{"compound": "parallel bilayer of InSe in AbbA AbbA stacking", "system": "under a vertical pressure of 2 GPa, sites lettered from the bottom, anions in capitals", "method": "optB86b-vdW", "remark": "not checked against measurements; sensitive to the choice of valence shells", "energy (enthalpy) relative to AbbA BccB stacking [meV per unit cell]": 222.27, "interlayer spacing between the facing atomic planes [Å]": 3.454}